According to r²SCAN, a carbon substitutional on oxygen in ordered Hf0.5Zr0.5O2 (space group Pc, no. 7) (O position, neighbour shell 2 Hf + 2 Zr averaging 2.19 Å, spin moment 0 μB at q = +4, 1 μB at q = +3, metastable at q = +4) (remark: it has rearranged away from the named sites; this method missed its lab check) has a transition level above valence band (+4/+3) of 1.63 eV and a transition level below conduction band (+4/+3) of 2.83 eV.
According to r²SCAN, P on C's site next to vanadium (V, which isn't a vacancy) on Si's site in 4H-SiC (space group P63mc) (in its lowest form at each charge) (remark: not checked against measurements) has a transition level above valence band (+1/0) of 1.28 eV, a pressure coefficient of the transition level's height above the valence band (+1/0) of 10 meV/GPa and a pressure coefficient of the transition level's depth below the conduction band (+1/0) of -8 meV/GPa.